crystal  system  theory  remark  reaction energy of the conversion [eV]
clean w-ZnO(10-10)  reaction Zn* + BBr3(g) → [1 B in Zn's place, with 1 Br adsorbed]* + ZnBr2(g) at a top Zn atom (originally bonded to 3 O), 1.34 nm² supercell  rev-vdW-DF2//r2SCAN+rVV10  not checked against measurements  -3.80
clean β-Ga2O3(010)  reaction Ga* + BF3(g) → [1 B in Ga's place]* + GaF3(g) at a top Ga atom (originally bonded to 3 O), 1.37 nm² supercell  rev-vdW-DF2//r2SCAN+rVV10  not checked against measurements; the surface is metastable, as it has a lower form  0.50
bare bixbyite Y2O3(111)  reaction Y* + WCl6(g) → [1 W in Y's place, with 3 Cl adsorbed]* + YCl3(g) at a top Y atom (originally bonded to 5 O), 1.94 nm² cell  r2SCAN+rVV10  not checked against measurements  -7.47
clean (-111)-oriented slab of monoclinic ZrO2  reaction Zr* + WF6(g) → [1 W in Zr's place, with 2 F adsorbed]* + ZrF4(g) at a top Zr atom (originally bonded to 6 O), 1.33 nm² supercell  r2SCAN+rVV10  not checked against measurements  -1.58
bare Cu2O(111)  reaction Cu* + TiF4(g) → [1 Ti in Cu's place, with 3 F adsorbed]* + CuF(g) at a top Cu atom (originally bonded to 1 O), 1.24 nm² cell  HSE06-D3(BJ)//r2SCAN+rVV10  not checked against measurements; a state may be metastable; its electronic state is in doubt; the new atom lies far from the old one's site  2.46
bare (110) surface of rutile SnO2  reaction Sn* + WF6(g) → [1 W in Sn's place, with 2 F adsorbed]* + SnF4(g) at a top Sn atom (originally bonded to 5 O), 1.29 nm² supercell  HSE06-D3(BJ)//r2SCAN+rVV10  not checked against measurements; sensitive to the slab's thickness  1.00
clean Cr2O3(01-12) surface  reaction Cr* + NbF5(g) → [1 Nb in Cr's place, with 2 F adsorbed]* + CrF3(g) at a top Cr atom (originally bonded to 5 O), 1.32 nm² supercell  HSE06-D3(BJ)//r2SCAN+rVV10  not checked against measurements  -0.06
adsorbate-free α-Al2O3(0001)  reaction Al* + NbF5(g) → [1 Nb in Al's place, with 2 F adsorbed]* + AlF3(g) at a top Al atom (originally bonded to 3 O), 1.37 nm² supercell  HSE06-D3(BJ)//r2SCAN+rVV10  not checked against measurements  -1.95
clean NiO(100) surface  reaction Ni* + SiCl4(g) → [1 Si in Ni's place, with 2 Cl adsorbed]* + NiCl2(g) at a top Ni atom (originally bonded to 5 O), 1.38 nm² supercell  RPBE//r2SCAN+rVV10  not checked against measurements  -0.57
bare bixbyite-type In2O3(111)  reaction In* + BBr3(g) → [1 B in In's place]* + InBr3(g) at a top In atom (originally bonded to 5 O), 1.78 nm² supercell  RPBE//r2SCAN+rVV10  not checked against measurements  -1.24
bare (110) surface of rutile TiO2  reaction Ti* + HfCl4(g) → [1 Hf in Ti's place]* + TiCl4(g) at a top Ti atom (originally bonded to 5 O), 1.15 nm² supercell  rev-vdW-DF2//r2SCAN+rVV10  not checked against measurements; sensitive to the slab's thickness  0.03
clean MgO(100) surface  reaction Mg* + NbF5(g) → [1 Nb in Mg's place, with 3 F adsorbed]* + MgF2(g) at a top Mg atom (originally bonded to 5 O), 1.41 nm² supercell  rev-vdW-DF2//r2SCAN+rVV10  not checked against measurements  0.20